First-principles data

Crystal; Symmetry; System; observed; Theory; Remark; Electron affinity χ [eV]
FeAsCl(010) slab; No. 31; 22.9 Å thick; -; DFT-PBE; doubtful; 4.63
GeSb2Te4; No. 160; two-dimensional crystal, 1L; -; r2SCAN+rVV10; doubtful; 4.91
PbBr2; -; Sb substituting for Pb in a sheet, with 25% antimony; -; DFT-HSE06; -; 4.55
Al4GaPAs4(11-20) slab; No. 160; 8.0 Å thick; -; PBEsol0; -; 3.75
Ta2O5; Cmmm; (010) surface, 12.9 Å film; Ta2O5 (phase not stated): electron affinity 3.3 eV; DFT-PBE; -; 4.57
ZnCd2MgS2O2(110) slab; No. 38; 5.2 Å thick; -; DFT-PBE; -; 4.12
AlInP2(11-20) slab; No. 156; 8.0 Å thick; -; DFT-PBE; -; 3.82
Sn3CdO4; No. 38; two-dimensional crystal, 1L; -; DFT (LDA); doubtful; 3.43
NbAlO4(010) slab; No. 60; 16.9 Å thick; -; DFT-HSE06; -; 3.73
AgLiCl2(11-20) slab; No. 160; 8.0 Å thick; -; DFT-HSE06; -; 3.21
tetragonal InAgSe2(110) slab; -; 8.8 Å thick; -; DFT-PBE; -; 4.59
HgSbS3; -; two-dimensional crystal; -; DFT-PBE; -; 4.88